* Li2NiC2O6 in P2_1/c: r²SCAN+U average atomic basin volume of lithium from Bader analysis 3.3 Å3, average atomic basin volume of nickel from Bader analysis 9.6 Å3, average atomic basin volume of carbon from Bader analysis 2.8 Å3, average atomic basin volume of oxygen from Bader analysis 14.7 Å3
* PtLa6Te2 in P-62m: r²SCAN+rVV10 average atomic basin volume of lanthanum from Bader analysis 28.3 Å3, average atomic basin volume of platinum from Bader analysis 32.7 Å3, average atomic basin volume of tellurium from Bader analysis 37.6 Å3
* CrY2Na3O6 in C2/m: r²SCAN+U average atomic basin volume of sodium from Bader analysis 8.2 Å3, average atomic basin volume of yttrium from Bader analysis 12.3 Å3, average atomic basin volume of chromium from Bader analysis 8.4 Å3, average atomic basin volume of oxygen from Bader analysis 15.6 Å3
* Zn11Yb3 in Immm: r²SCAN average atomic basin volume of ytterbium from Bader analysis 16.5 Å3, average atomic basin volume of zinc from Bader analysis 17.7 Å3
* Au5Eu in P6/mmm: r²SCAN average atomic basin volume of europium from Bader analysis 20.5 Å3, average atomic basin volume of gold from Bader analysis 21.1 Å3
* Zn3AsAt3 in Pm: r²SCAN+rVV10 average atomic basin volume of zinc from Bader analysis 17.4 Å3, average atomic basin volume of arsenic from Bader analysis 31.0 Å3, average atomic basin volume of astatine from Bader analysis 47.2 Å3
* BiSnPd2 in Pbcm: r²SCAN average atomic basin volume of palladium from Bader analysis 19.7 Å3, average atomic basin volume of tin from Bader analysis 20.8 Å3, average atomic basin volume of bismuth from Bader analysis 25.2 Å3
* Co2Ca3Ge7 in Cmmm: r²SCAN average atomic basin volume of calcium from Bader analysis 13.2 Å3, average atomic basin volume of cobalt from Bader analysis 15.0 Å3, average atomic basin volume of germanium from Bader analysis 22.0 Å3
* Pd3V2 in I4/mmm: r²SCAN average atomic basin volume of vanadium from Bader analysis 10.7 Å3, average atomic basin volume of palladium from Bader analysis 17.1 Å3
* Al3CrV4 in Pmmm: r²SCAN average atomic basin volume of vanadium from Bader analysis 13.5 Å3, average atomic basin volume of chromium from Bader analysis 15.8 Å3, average atomic basin volume of aluminum from Bader analysis 15.0 Å3
* C6H15Cl2N in P-1: r²SCAN+rVV10 average atomic basin volume of carbon from Bader analysis 8.8 Å3, average atomic basin volume of hydrogen from Bader analysis 5.9 Å3, average atomic basin volume of nitrogen from Bader analysis 8.6 Å3, average atomic basin volume of chlorine from Bader analysis 32.6 Å3
* Pt3Cs2Se4 in Fmmm: r²SCAN+rVV10 average atomic basin volume of cesium from Bader analysis 36.2 Å3, average atomic basin volume of platinum from Bader analysis 22.6 Å3, average atomic basin volume of selenium from Bader analysis 29.1 Å3
* ZnBaOSe in P6_3mc: r²SCAN average atomic basin volume of barium from Bader analysis 26.3 Å3, average atomic basin volume of zinc from Bader analysis 14.6 Å3, average atomic basin volume of oxygen from Bader analysis 17.4 Å3, average atomic basin volume of selenium from Bader analysis 33.9 Å3
* HfCaSb in P4/nmm: r²SCAN+rVV10 average atomic basin volume of calcium from Bader analysis 14.8 Å3, average atomic basin volume of hafnium from Bader analysis 21.3 Å3, average atomic basin volume of antimony from Bader analysis 41.5 Å3
* Sn4Pd3RhSr2 in P-4m2: r²SCAN average atomic basin volume of strontium from Bader analysis 19.4 Å3, average atomic basin volume of rhodium from Bader analysis 23.4 Å3, average atomic basin volume of palladium from Bader analysis 24.1 Å3, average atomic basin volume of tin from Bader analysis 23.7 Å3
* ScCuCaS3 in Pnma: r²SCAN average atomic basin volume of calcium from Bader analysis 13.4 Å3, average atomic basin volume of copper from Bader analysis 12.3 Å3, average atomic basin volume of scandium from Bader analysis 10.1 Å3, average atomic basin volume of sulfur from Bader analysis 26.0 Å3
* C17H14N4OS in P-1: r²SCAN+rVV10 average atomic basin volume of carbon from Bader analysis 9.6 Å3, average atomic basin volume of hydrogen from Bader analysis 6.2 Å3, average atomic basin volume of oxygen from Bader analysis 19.1 Å3, average atomic basin volume of nitrogen from Bader analysis 13.4 Å3, average atomic basin volume of sulfur from Bader analysis 26.9 Å3
* Rh6ScP4 in P-6: r²SCAN average atomic basin volume of scandium from Bader analysis 10.5 Å3, average atomic basin volume of rhodium from Bader analysis 15.0 Å3, average atomic basin volume of phosphorus from Bader analysis 13.4 Å3
* PaFrO3 in Pm-3m: r²SCAN average atomic basin volume of francium from Bader analysis 30.2 Å3, average atomic basin volume of protactinium from Bader analysis 15.9 Å3, average atomic basin volume of oxygen from Bader analysis 14.2 Å3
* Al3PdSc4 in P4/mmm: r²SCAN average atomic basin volume of scandium from Bader analysis 12.1 Å3, average atomic basin volume of palladium from Bader analysis 26.1 Å3, average atomic basin volume of aluminum from Bader analysis 25.5 Å3
* Ir3NiLa2 in R-3m: r²SCAN average atomic basin volume of lanthanum from Bader analysis 18.6 Å3, average atomic basin volume of nickel from Bader analysis 13.0 Å3, average atomic basin volume of iridium from Bader analysis 19.9 Å3
* Cr3SiB4 in Pmmm: r²SCAN average atomic basin volume of chromium from Bader analysis 8.5 Å3, average atomic basin volume of silicon from Bader analysis 10.7 Å3, average atomic basin volume of boron from Bader analysis 7.6 Å3
* beta-brass (ZnCu): r²SCAN average atomic basin volume of copper from Bader analysis 12.7 Å3, average atomic basin volume of zinc from Bader analysis 12.2 Å3
* La4AsS3 in I4/mmm: r²SCAN+rVV10 average atomic basin volume of lanthanum from Bader analysis 22.7 Å3, average atomic basin volume of arsenic from Bader analysis 33.3 Å3, average atomic basin volume of sulfur from Bader analysis 28.8 Å3